Simulation summary

Q: What does BEEF-vdW give for a neutral Sc vacancy (11-fold site) in Sc6Sn2Ge in P31m (27-atom cell)?
A: The density of states within about 0.4 eV of the Fermi energy is 1.319 states/eV per atom.

Task: estimate the HSE12s result for WP2 in Cmc21.
Answer: density of states within about 0.4 eV of the Fermi energy 0.126 states/eV per atom